DFT results

Within DFT (r2SCAN), ordered LaIn0.5Ga0.5 [Fm-3m] is found to have an absorption of a small sphere in water (400 to 700 nm) of 17 μm²/μm³ and an absorption of a small sphere in water (700 to 1350 nm) of 3.6 μm²/μm³.
Cs2TiCl2F4 [C2/m] was studied in r2SCAN+rVV10, where its volume equals 22.7 Å³ per atom.
Within r2SCAN+U, NiMnCr2O6 [R3] is found to have a shear modulus of 119 GPa, a Young's modulus of 303 GPa, a Poisson ratio of 0.27, a density of 5.41 g/cm³, a hydrostatic bulk modulus of 224 GPa and a universal anisotropy index of 0.06.
Within DFT (r2SCAN), Pt2Al3 [P-3m1] is found to have a unscreened plasma energy of free electrons of 5.54 eV, a least unscreened plasma energy over polarisations of 4.31 eV, a sunlight absorbed by an opaque piece of 48 %, a daylight through a 10 nm film of 34 % and a mean interband ε2 from 800 to 2500 nm of 11.